Computed values

Q: What does r²SCAN give for MnP-type PdSi (No. 62)?
A: The density of states N(E) averaged over approximately EF ± 0.4 eV is 0.258 states/eV per atom.

Task: estimate the LDA result for the scandium iron germanide ScFeGe (No. 189) (spin-unpolarized).
Answer: density of states N(E) averaged over approximately EF ± 0.4 eV 0.877 states/eV per atom

Q: What does PBE+D3(BJ) give for Ge4Si5C3 (No. 156) (under 2 GPa pressure) (remark: doubtful)?
A: The density of states N(E) averaged over approximately EF ± 0.4 eV is 0.155 states/eV per atom.

Task: estimate the PBE+D3(BJ) result for the sodium lithium selenide Na5LiSe6 (No. 189) (+1.6% uniaxial strain parallel to [001]).
Answer: density of states N(E) averaged over approximately EF ± 0.4 eV 0.264 states/eV per atom

Q: What does LDA give for LiZnGa2 (P2/m)?
A: The density of states N(E) averaged over approximately EF ± 0.4 eV is 0.287 states/eV per atom.

Task: estimate the rev-vdW-DF2 result for Nb3ReS4Se4 (No. 156) (+2% (0001) biaxial strain) (remark: doubtful).
Answer: density of states N(E) averaged over approximately EF ± 0.4 eV 0.662 states/eV per atom

Q: What does PBEsol give for the tungsten selenide WSe3 (No. 191)?
A: The density of states N(E) averaged over approximately EF ± 0.4 eV is 0.707 states/eV per atom, the isotropic shear modulus μ (Hill approximation) is 31.39 GPa, the Young's modulus (Voigt–Reuss–Hill average) is 80.53 GPa, the elastic constant C11 is 127.6 GPa, the elastic constant C12 is 31.83 GPa and the elastic constant C13 is 18.62 GPa.

Q: What does RPBE give for ZrWO4 (Pc)?
A: The density of states N(E) averaged over approximately EF ± 0.4 eV is 0.381 states/eV per atom.

Q: What does PBEsol give for ordered Ta0.5Nb0.5N (No. 174) (-3% uniaxial strain parallel to [0001])?
A: The density of states N(E) averaged over approximately EF ± 0.4 eV is 0.122 states/eV per atom.

Task: estimate the RPBE result for the titanium niobium oxide TiNb3O8 (No. 71) (-1% (001) biaxial strain).
Answer: density of states N(E) averaged over approximately EF ± 0.4 eV 0.392 states/eV per atom

Q: What does PBE give for MnFeAs (P4/nmm) (+3% uniaxial strain along [110])?
A: The density of states N(E) averaged over approximately EF ± 0.4 eV is 0.736 states/eV per atom, the maximum spin magnetic moment on a single atom is 3.343 μ_B, the strain energy is 7.005 meV/atom and the axial stress under uniaxial loading (tensile positive) is 4.923 GPa.
In the lab, unstrained MnFeAs (P4/nmm) shows an ordered moment of 3.6 μB (for Mn, neutron diffraction).

Task: estimate the PBE+D3(BJ) result for Zr4SSe6Te (No. 156) (biaxially strained by +1% in the (0001) plane, cell otherwise fixed).
Answer: density of states N(E) averaged over approximately EF ± 0.4 eV 0.164 states/eV per atom, strain energy 1.829 meV/atom and mean in-plane stress (negative in compression) 1.173 GPa

Task: estimate the LDA (VWN) result for the zirconium molybdenum silicide ZrMoSi4 (No. 67).
Answer: density of states N(E) averaged over approximately EF ± 0.4 eV 0.284 states/eV per atom

Q: What does r²SCAN give for NbTi3O8 (Pmm2) (+4.5% biaxial strain in the (100) plane)?
A: The density of states N(E) averaged over approximately EF ± 0.4 eV is 0.522 states/eV per atom, the strain energy is 42.86 meV/atom and the mean in-plane stress (negative in compression) is 8.381 GPa.

Q: What does PBEsol give for In2Ga3AsN6 (No. 156)?
A: The density of states N(E) averaged over approximately EF ± 0.4 eV is 0.075 states/eV per atom.

Task: estimate the PBEsol result for the titanium niobium oxide TiNbO4 (No. 31) (+2.4% (100) biaxial strain) (remark: doubtful).
Answer: density of states N(E) averaged over approximately EF ± 0.4 eV 0.377 states/eV per atom

Q: What does PBE give for CrTiCN (Pmmm)?
A: The density of states N(E) averaged over approximately EF ± 0.4 eV is 0.210 states/eV per atom and the maximum spin magnetic moment on a single atom is 2.242 μ_B.

Task: estimate the rSCAN result for the cobalt nickel boride Co3Ni5B4 (No. 38) (-3% (001) biaxial strain).
Answer: density of states N(E) averaged over approximately EF ± 0.4 eV 0.684 states/eV per atom, electron spin polarization in an energy window around EF -44.60 % and maximum spin magnetic moment on a single atom 1.373 μ_B

Q: What does PBEsol give for MnFeNi2 (Pmmm) (+1.12% shear strain between [001] and [010])?
A: The density of states N(E) averaged over approximately EF ± 0.4 eV is 0.963 states/eV per atom, the maximum spin magnetic moment on a single atom is 2.843 μ_B, the strain energy is 0.661 meV/atom and the τ_shear is 1.751 GPa.

Q: What does optB88-vdW give for the tantalum tungsten sulfide TaW3S8 (No. 25)?
A: The density of states N(E) averaged over approximately EF ± 0.4 eV is 0.213 states/eV per atom.

Task: estimate the r²SCAN result for the magnesium manganese zinc oxide Mg3MnZn2O6 (No. 156) (0% unlike-species pairs, P3m1 ordering).
Answer: density of states N(E) averaged over approximately EF ± 0.4 eV 0.024 states/eV per atom, electron spin polarization in an energy window around EF 66.27 %, maximum spin magnetic moment on a single atom 3.977 μ_B and relative energy vs. the P3m1 ordering with 25% heteroatomic pairs -0.602 meV/atom

Task: estimate the SCAN result for La5Sn3 intermetallic (No. 193).
Answer: density of states N(E) averaged over approximately EF ± 0.4 eV 0.928 states/eV per atom

Q: What does PBE give for Au5Cu3Sn8 intermetallic (No. 10) (+2% uniaxial strain parallel to [001])?
A: The density of states N(E) averaged over approximately EF ± 0.4 eV is 0.353 states/eV per atom.

Q: What does LDA give for Na2V3S6Te (P-62m) (+1.12% shear strain between [0001] and [1-100])?
A: The density of states N(E) averaged over approximately EF ± 0.4 eV is 0.388 states/eV per atom, the strain energy is 0.066 meV/atom and the τ_shear is 0.115 GPa.

Task: estimate the LDA result for Y3Pd4 intermetallic (No. 148) (under 4 GPa pressure).
Answer: density of states N(E) averaged over approximately EF ± 0.4 eV 0.491 states/eV per atom

Task: estimate the PBE result for Fe2Tl intermetallic (No. 65) (remark: not the ground state).
Answer: density of states N(E) averaged over approximately EF ± 0.4 eV 0.735 states/eV per atom and maximum spin magnetic moment on a single atom 2.524 μ_B

Task: estimate the WC result for CoPdNi2Si8 (Cm) (at 1.5 GPa).
Answer: density of states N(E) averaged over approximately EF ± 0.4 eV 0.214 states/eV per atom

Q: What does PBEsol give for Ta2NbN3 (Imm2) (-2.25% uniaxial strain along [010])?
A: The density of states N(E) averaged over approximately EF ± 0.4 eV is 0.096 states/eV per atom, the strain energy is 14.02 meV/atom and the axial stress under uniaxial loading (tensile positive) is -18.70 GPa.

Q: What does LDA+U give for the strontium hafnium manganese oxide Sr3HfMn2O9 (No. 99) (-2.25% (001) biaxial strain)?
A: The density of states N(E) averaged over approximately EF ± 0.4 eV is 0.250 states/eV per atom and the maximum spin magnetic moment on a single atom is 3.009 μ_B.

Q: What does LAK give for the tin magnesium selenide SnMgSe2 (No. 99) (under 4 GPa pressure) (remark: doubtful)?
A: The density of states N(E) averaged over approximately EF ± 0.4 eV is 0.107 states/eV per atom.

Q: What does PBE+D3(BJ) give for ordered NbS1.25Se0.75 (No. 156) (+1% (0001) biaxial strain) (remark: doubtful)?
A: The density of states N(E) averaged over approximately EF ± 0.4 eV is 0.700 states/eV per atom.

Q: What does r²SCAN give for the thallium titanium sulfide TlTi5S8 (No. 12) (+1.2% (001) biaxial strain) (remark: doubtful: the average over energy may be far from the value at the Fermi level itself, and can even change the other way)?
A: The density of states N(E) averaged over approximately EF ± 0.4 eV is 0.621 states/eV per atom.